Crystal & System & Method & Remark & Segregation energy at the most stable site, relative to an interstitial site in bulk Si (negative = favorable segregation) [eV] \\
\hline
interstitial O at the Σ5 (310)[001] symmetric tilt grain boundary in diamond-cubic Si & charge 0, one solute atom per 0.94 nm² & HSE06 hybrid DFT & not checked against measurements & -0.57 \\